## association complex formed by RhCl3 and BBr3 in the gas phase before they exchange ligands to yield RhBrCl2 and BBr2Cl, spin multiplicity 1
ωB97X-D3(BJ) results
r_Rh–Br (extra reactant–reactant bond): 2.63 Å
Rh–Br Mayer BO (additional inter-reactant bond): 0.37
net charge of the first reactant fragment from Hirshfeld population analysis: -0.37 e